Computed values

Within r²SCAN+D3(BJ), C20H14N2S6 in P21/c (at 3 GPa) is found to have a lowest optical phonon at the zone centre (negative if imaginary) of 43.50 cm⁻¹.
TaRuCo2 in P4/mmm, #123 was studied in r2SCAN meta-GGA, where its lowest optical phonon at the zone centre (negative if imaginary) equals 143.4 cm⁻¹.
ScPt5In2 in I4/mmm, #139 was studied in r2SCAN meta-GGA, where its volume equals 16.7 Å³ per atom.
Within MACE-MPA-0 (machine-learned potential), NbCo4Mo in C2/m, #12 is found to have a shear modulus (Hill average) of 65.55 GPa, a Young's modulus (Hill average) of 176.8 GPa, a Poisson's ratio (Hill average) of 0.349, a longitudinal speed of sound in a polycrystal of 5.539 km/s, a transverse speed of sound in a polycrystal of 2.668 km/s and an elastic Debye temperature of 382.1 K.
InAl3P3As in P3m1, #156 was studied in r2SCAN meta-GGA, where its theoretical band gap equals 1.76 eV.
Within BEEF-vdW, SrBi2TiO6 in R3, #146 is found to have an onset of strong absorption (10 per μm) of 2.978 eV, a reflectance at 589 nm of 21.79 %, a refractive index at 589 nm of 2.751, an extinction coefficient at 589 nm of 0.000, a refractive index at 193 nm of 1.711 and an extinction coefficient at 193 nm of 1.781.
Within r2SCAN meta-GGA, In2HfBr2I4 in C2/m, #12 (-1.5% equibiaxial strain in (100)) is found to have an electron effective mass of 1.05 electron masses.
Co2Cu4Al in R3m, #160 was studied in r2SCAN meta-GGA, where its density of states within about 0.2 eV of the Fermi level equals 0.487 states/eV per atom, its spin polarisation near the Fermi level equals -34.79 % and its largest spin moment on one atom equals 1.964 μB.
HfFe2 in Fd-3m, #227 (tetrahedral magnetic structure) was studied in DFT-LDA, where its theoretical band gap equals 0.00 eV.
Within r2SCAN meta-GGA, Sc2CoGa in P4/mmm is found to have a longitudinal speed of sound in a polycrystal of 5.544 km/s, a transverse speed of sound in a polycrystal of 3.162 km/s and an elastic Debye temperature of 404.2 K.
C10H10Br6IN2P in C2/m (at 1 GPa) was studied in rVV10 (remark: doubtful: the gap is so narrow that the bands may be crossed or inverted), where its theoretical smallest direct gap equals 0.124 eV.
AuZn5 in P-62m, #189 was studied in RPA@r²SCAN, where its formation energy equals -0.14 eV per atom.